Computed values

formula	space group	case	theory	result
Cd7Cr22S40	C2	(20-1) surface	DFT (r2SCAN)	surface energy 0.85 J/m2
C₄La₂NiPt₂Sc	No. 6	-	DFT (r2SCAN)	volume 15.9 Å³/atom
Be₂Co	No. 139	-	DFT (r2SCAN)	density 5.13 g/cm³; energy above competing phases 27 meV/atom; cohesive energy 4.29 eV/atom; states at Fermi level 0.28 per eV per atom
NiAlGe2	R-3m	-	DFT (r2SCAN)	calculated band gap 0.00 eV
Bi₂SeY₂Zr	No. 194	(112̄0) facet	DFT (r2SCAN)	work function 3.64 eV
Cu₂MnO₄Sn	No. 12	-	r2SCAN+U	density 5.78 g/cm³
AlMn₂Si₃Sn₃	No. 65	-	DFT (r2SCAN)	density 5.88 g/cm³; energy above competing phases 107 meV/atom; cohesive energy 3.84 eV/atom; states at Fermi level 0.38 per eV per atom
Au₂HfPtSr	No. 11	-	DFT (r2SCAN)	volume 22.3 Å³/atom